Computed values

Task: estimate the SevenNet-0 (machine-learned potential) result for AgCu$_2$Al (P4mm) (remark: doubtful: it relaxed to a cell whose proportions differ from the given one's by over 8%; without LO-TO splitting).
Answer: top optical phonon 282 cm⁻¹

Q: What does r2SCAN give for HfTi3Ge2Si6 (C2)?
A: The density of states within about 0.4 eV of the Fermi level is 0.328 states/eV per atom.